First-principles data

NaTaO3 (perovskite), P1 film in (001) orientation, strained +2% along both in-plane directions, a ≤ b in the pseudocubic basis / r2SCAN+rVV10 (remark: not checked against measurements) / average Ta polar off-centering along a: 0.068 Å / average Ta polar off-centering along b: 0.015 Å / site-averaged Ta polar displacement δc: 0.005 Å